Computed values

NiRhAl3 (Cmcm) by DFT-LDA (remark: doubtful: it includes the strain energy of another functional's geometry) => mixing energy relative to Ni₂Al₃ and Rh₂Al₃ in the I4/mmm structure 15.48 meV atom⁻¹